Calculated properties

Calculations on Y$_{2}$CoNi$_{3}$ intermetallic (R$\bar{3}$m) with r2SCAN+SOC yield a Ni orbital moment for magnetization along [0.05 0.10 1] of 0.015 μ_B and a Co orbital moment for magnetization along [0.05 0.10 1] of 0.084 μ_B.
With r2SCAN+SOC, we obtain for Fe$_{2}$RhPd$_{5}$ intermetallic (Pbam) an orbital moment μ$_{L}$ of Fe for b-axis magnetisation of 0.065 μ_B, an orbital moment μ$_{L}$ of Rh for b-axis magnetisation of 0.071 μ_B, an orbital magnetic moment of iron with spins along the a axis of 0.066 μ_B and an orbital magnetic moment of rhodium with spins along the a axis of 0.073 μ_B.
Calculations on Fe₂Rh₅ZnB₂ (P4/mbm, no. 127) with r2SCAN+SOC yield an orbital moment of Fe for c-axis magnetisation of 0.059 μ_B and an orbital magnetic moment of iron with spins along the a axis of 0.073 μ_B.
With r2SCAN+SOC, we obtain for Ti$_{2}$V intermetallic (P2$_{1}$/m) a V orbital moment for magnetization along [−0.28 0 1] of -0.020 μ_B.
With r2SCAN+SOC, we obtain for Fe$_{2}$LaSiC (Cmcm) an orbital moment μ$_{L}$ of Fe for b-axis magnetisation of 0.086 μ_B, an orbital moment μ$_{L}$ of Si for b-axis magnetisation of -0.004 μ_B, an orbital magnetic moment of iron with spins along the a axis of 0.045 μ_B and an orbital magnetic moment of silicon with spins along the a axis of -0.004 μ_B.
Calculations on the manganese palladium silicide MnPdSi (Pnma) with r2SCAN+SOC yield an orbital moment μ$_{L}$ of Mn for b-axis magnetisation of 0.011 μ_B and an orbital magnetic moment of manganese with spins along the a axis of 0.013 μ_B.
With r2SCAN+SOC, we obtain for the chromium vanadium telluride CrV$_{2}$Te$_{6}$ (C2/m) a Cr orbital moment for magnetization along [0.55 0 1] of 0.016 μ_B, a V orbital moment for magnetization along [0.55 0 1] of -0.022 μ_B, an orbital moment μ$_{L}$ of Cr for b-axis magnetisation of 0.025 μ_B and an orbital moment μ$_{L}$ of V for b-axis magnetisation of -0.007 μ_B.
With r2SCAN+SOC, we obtain for the iron cobalt gallium silicide Fe$_{2}$Co$_{4}$GaSi (R$\bar{3}$m) an orbital moment of Fe for c-axis magnetisation of 0.044 μ_B, an orbital moment of Si for c-axis magnetisation of -0.003 μ_B, an orbital magnetic moment of iron with spins along the a axis of 0.043 μ_B and an orbital magnetic moment of silicon with spins along the a axis of -0.003 μ_B.
Calculations on Co$_{2}$LaAsN (Cmcm) with r2SCAN+SOC yield an orbital moment of N for c-axis magnetisation of 0.002 μ_B and an orbital magnetic moment of nitrogen with spins along the a axis of 0.002 μ_B.
Calculations on crednerite (MnCuO$_{2}$) with r2SCAN+SOC yield a Mn orbital moment for magnetization along [1 −0.13 0.52] of -0.018 μ_B and a Mn orbital moment for magnetization along [−0.27 1 0.86] of -0.001 μ_B.
With r2SCAN+SOC, we obtain for the lanthanum iron oxide LaFeO$_{4}$ (I4$_{1}$/amd) an orbital moment of Fe for c-axis magnetisation of 0.016 μ_B and an orbital magnetic moment of iron with spins along the a axis of -0.019 μ_B.
Calculations on spinel CuFeRh4S8 (F-43m) with r2SCAN+SOC yield a Fe orbital moment for magnetization along [1 $\bar{1}$ 1] of 0.064 μ_B and a Fe orbital moment for magnetization along [110] of 0.064 μ_B.
With r2SCAN+SOC, we obtain for MnPt (P4/mmm) an orbital moment of Mn for c-axis magnetisation of 0.026 μ_B and a Mn orbital moment for magnetization along [110] of 0.020 μ_B.
With r2SCAN+SOC, we obtain for CoRh$_{2}$Ir intermetallic (I$\bar{4}$m2) an orbital moment of Ir for c-axis magnetisation of 0.029 μ_B and an Ir orbital moment for magnetization along [110] of 0.017 μ_B.
With r2SCAN+SOC, we obtain for Ni3CrSe2S2 (Cmm2) an orbital moment of Se for c-axis magnetisation of 0.002 μ_B and an orbital moment μ$_{L}$ of Se for b-axis magnetisation of 0.002 μ_B.
Calculations on the calcium vanadium oxide Ca$_{2}$VO$_{3}$ (Immm) with r2SCAN+SOC yield a V orbital moment for magnetization along [0.07 1 0] of -0.024 μ_B.
Calculations on VCrGa intermetallic (P3m1) with r2SCAN+SOC yield an orbital moment of Cr for c-axis magnetisation of -0.008 μ_B and an orbital magnetic moment of chromium with spins along the a axis of -0.011 μ_B.
With r2SCAN+SOC, we obtain for HfFe4Zn8 (I4/mmm) an orbital moment of Fe for c-axis magnetisation of 0.065 μ_B and an orbital magnetic moment of iron with spins along the a axis of 0.058 μ_B.
With r2SCAN+SOC, we obtain for InZnIr$_{2}$Co$_{2}$Zr$_{2}$ (P$\bar{4}$m2) an orbital moment of Co for c-axis magnetisation of 0.045 μ_B, an orbital moment of Ir for c-axis magnetisation of 0.032 μ_B, an orbital magnetic moment of cobalt with spins along the a axis of 0.050 μ_B and an orbital magnetic moment of iridium with spins along the a axis of 0.025 μ_B.
With r2SCAN+SOC, we obtain for the cobalt gallium germanide Co$_{2}$GaGe (P4/mmm) an orbital moment of Ge for c-axis magnetisation of -0.003 μ_B and an orbital magnetic moment of germanium with spins along the a axis of -0.002 μ_B.
Calculations on Na2MnGe2Se6 (I4/mcm) with r2SCAN+SOC yield an orbital moment of Mn for c-axis magnetisation of 0.011 μ_B and an orbital magnetic moment of manganese with spins along the a axis of 0.014 μ_B.
With r2SCAN+SOC, we obtain for CoIr (P4/mmm) an orbital magnetic moment of cobalt with spins along the a axis of 0.063 μ_B.
With r2SCAN+SOC, we obtain for MnPt$_{3}$Al$_{2}$ intermetallic (Imma) an orbital magnetic moment of manganese with spins along the a axis of 0.024 μ_B and an orbital moment μ$_{L}$ of Mn for b-axis magnetisation of 0.026 μ_B.
Calculations on FePd$_{8}$Au$_{2}$ intermetallic (C2/m) with r2SCAN+SOC yield an orbital moment μ$_{L}$ of Fe for b-axis magnetisation of 0.067 μ_B, a Fe orbital moment for magnetization along [401] of 0.062 μ_B and an Au orbital moment for magnetization along [401] of 0.016 μ_B.
With r2SCAN+SOC, we obtain for the strontium manganese indium chloride SrMnInCl$_{5}$ (C2/c) a Mn orbital moment for magnetization along [1 0 −0.14] of 0.005 μ_B and an orbital moment μ$_{L}$ of Mn for b-axis magnetisation of 0.004 μ_B.
With r2SCAN+SOC, we obtain for NbMnNiIr intermetallic (Pmmm) an orbital moment of Ni for c-axis magnetisation of -0.004 μ_B.
With r2SCAN+SOC, we obtain for the chromium nitride Cr$_{2}$N (P2/c) an orbital moment μ$_{L}$ of Cr for b-axis magnetisation of -0.015 μ_B and a Cr orbital moment for magnetization along [1 0 −0.53] of -0.013 μ_B.
With r2SCAN+SOC, we obtain for ZnGdPO (R$\bar{3}$m) an orbital magnetic moment of gadolinium with spins along the a axis of 0.018 μ_B and a Gd orbital moment for magnetization along [0.50 1 −0.26] of 0.017 μ_B.
With r2SCAN+SOC, we obtain for Cr6CN2 (P-31m) a Cr orbital moment for magnetization along [0.18 0 1] of -0.008 μ_B and a Cr orbital moment for magnetization along [120] of -0.011 μ_B.
Calculations on Pd$_{5}$Cu intermetallic (C2/m) with r2SCAN+SOC yield a Cu orbital moment for magnetization along [1 0 0.51] of 0.006 μ_B.
Calculations on the aluminum titanium vanadium oxide AlTi$_{2}$VO$_{6}$ (P1) with r2SCAN+SOC yield a V orbital moment for magnetization along [0.40 1 0.24] of -0.023 μ_B and a V orbital moment for magnetization along [1 −0.73 0.08] of -0.023 μ_B.
Calculations on the yttrium chromium silver carbide Y$_{2}$CrAgC (P4/mmm) with r2SCAN+SOC yield an orbital moment of Y for c-axis magnetisation of -0.003 μ_B, an orbital moment of Cr for c-axis magnetisation of -0.020 μ_B, an orbital moment of Ag for c-axis magnetisation of -0.011 μ_B, an orbital magnetic moment of yttrium with spins along the a axis of 0.004 μ_B and an orbital magnetic moment of silver with spins along the a axis of -0.007 μ_B.